DFT results

- the reaction H2O* → OH* + H* on Mo(321) precovered with 7.2 Br per nm², 1.11 nm² cell: harmonic transition-state theory on RPBE//rev-vdW-DF2 (remark: any barrier to entering the layer is left out) log10 of the reaction probability per collision from the gas (300 °C, if the layer doesn't block it) -6.8
- the reaction CH3CH2I* → C2H5* + I* on Ru(0001) precovered with 1.9 (MeCp) per nm², 1.59 nm² cell: harmonic transition-state theory on RPBE//rev-vdW-DF2 (remark: any barrier to entering the layer is left out; further bonds break past the saddle) log10 of the reaction probability per collision from the gas (300 °C, if the layer doesn't block it) -4.1